DFT-r2SCAN gives Ru$_{2}$NiYC (space group P4/mmm) a field gradient Vzz (Ru) of 7.48 ×10²¹ V/m², a field gradient's asymmetry (Ru) of 0.42, a quadrupole coupling size (Ru) of 83.2 MHz, a highest NQR line (Ru) of 24.2 MHz, a field gradient Vzz (C) of 1.16 ×10²¹ V/m² and a field gradient's asymmetry (C) of 0.00.
DFT-r2SCAN gives Nb2Ni9Ga (space group P4/mmm) a field gradient Vzz (Nb) of 1.07 ×10²¹ V/m², a field gradient's asymmetry (Nb) of 0.00, a quadrupole coupling size (Nb) of 8.29 MHz, a highest NQR line (Nb) of 1.38 MHz, a field gradient Vzz (Ga) of 0.25 ×10²¹ V/m² and a field gradient's asymmetry (Ga) of 0.00.
DFT-r2SCAN predicts that Al$_{2}$CrHf$_{6}$ (space group P$\bar{6}$2m) has a field gradient Vzz (Cr) of 4.96 ×10²¹ V/m², a field gradient's asymmetry (Cr) of 0.07, a quadrupole coupling size (Cr) of 18.0 MHz, a highest NQR line (Cr) of 9.01 MHz, a field gradient Vzz (Al) of 3.15 ×10²¹ V/m² and a field gradient's asymmetry (Al) of 0.01.
DFT-r2SCAN gives Zn$_{4}$Au$_{8}$Ca (space group I4/mmm) a field gradient Vzz (Ca) of 1.21 ×10²¹ V/m², a field gradient's asymmetry (Ca) of 0.00, a quadrupole coupling size (Ca) of 1.20 MHz, a highest NQR line (Ca) of 0.257 MHz, a field gradient Vzz (Zn) of 3.28 ×10²¹ V/m² and a field gradient's asymmetry (Zn) of 0.57.
DFT-r2SCAN predicts that Sn$_{4}$PdLa (space group Cmcm) has a field gradient Vzz (La) of 6.36 ×10²¹ V/m², a field gradient's asymmetry (La) of 0.10, a quadrupole coupling size (La) of 31.7 MHz, a highest NQR line (La) of 6.78 MHz, a field gradient Vzz (Pd) of 0.84 ×10²¹ V/m² and a field gradient's asymmetry (Pd) of 0.33.
DFT-r2SCAN predicts that PtPdZr$_{2}$ (space group Amm2) has a field gradient Vzz (Pd) of 10.4 ×10²¹ V/m², a field gradient's asymmetry (Pd) of 0.56, a quadrupole coupling size (Pd) of 166 MHz and a highest NQR line (Pd) of 47.2 MHz.
r2SCAN+rVV10 predicts that SnS2 (space group Ibam) has a field gradient Vzz (Sn) of -6.69 ×10²¹ V/m², a field gradient's asymmetry (Sn) of 0.82, a field gradient Vzz (S) of -16.5 ×10²¹ V/m², a field gradient's asymmetry (S) of 0.48, a quadrupole coupling size (S) of 27.7 MHz and a highest NQR line (S) of 14.4 MHz.
r2SCAN+rVV10 gives LaNa$_{2}$KBr$_{6}$ (space group R3) a field gradient Vzz (K) of 0.73 ×10²¹ V/m², a field gradient's asymmetry (K) of 0.00, a quadrupole coupling size (K) of 1.07 MHz, a highest NQR line (K) of 0.533 MHz, a field gradient Vzz (La) of 1.16 ×10²¹ V/m² and a field gradient's asymmetry (La) of 0.00.
DFT-r2SCAN predicts that Cu$_{4}$SrS$_{3}$ (space group Cmcm) has a field gradient Vzz (Sr) of 1.62 ×10²¹ V/m², a field gradient's asymmetry (Sr) of 0.62, a quadrupole coupling size (Sr) of 12.0 MHz and a highest NQR line (Sr) of 1.93 MHz.
DFT-r2SCAN predicts that Al$_{4}$Co$_{2}$Fe (space group I4/mmm) has a field gradient Vzz (Fe) of -1.85 ×10²¹ V/m², a field gradient's asymmetry (Fe) of 0.00, a field gradient Vzz (Co) of 2.32 ×10²¹ V/m², a field gradient's asymmetry (Co) of 0.44, a quadrupole coupling size (Co) of 23.6 MHz and a highest NQR line (Co) of 4.95 MHz.
r2SCAN+rVV10 predicts that Au$_{2}$NaRbSe$_{2}$ (space group Amm2) has a field gradient Vzz (Rb) of -6.39 ×10²¹ V/m², a field gradient's asymmetry (Rb) of 0.54, a quadrupole coupling size (Rb) of 20.6 MHz, a highest NQR line (Rb) of 10.8 MHz, a field gradient Vzz (Na) of -0.66 ×10²¹ V/m² and a field gradient's asymmetry (Na) of 0.80.
DFT-r2SCAN predicts that BaCr4S7 (space group P21/c) has a field gradient Vzz (Ba) of 5.06 ×10²¹ V/m², a field gradient's asymmetry (Ba) of 0.18, a quadrupole coupling size (Ba) of 28.9 MHz and a highest NQR line (Ba) of 14.5 MHz.